DFT results

gas-phase ligand exchange Ir(acac)3 + BH3 → IrH(acac)2 + BH2OC(CH3)(CHC(CH3)(O)), acac: acetylacetonate by ωB97X-D3(BJ) => Ir-H distance (new bond in the first product) 1.53 Å, Ir-H Mayer bond order (new bond in the first product) 1.00, Hirshfeld charge on the Ir in the first product 0.27 e, B-O distance (new bond in the second product) 1.53 Å, B-O Mayer bond order (new bond in the second product) 1.58, Hirshfeld charge on the B in the second product 0.06 e